compound & symmetry & theory & average first-shell bond length around the Co site [Å] \\
\hline
monoclinic Al₄Co₃ & C2/m & DFT-PBE & 2.452 \\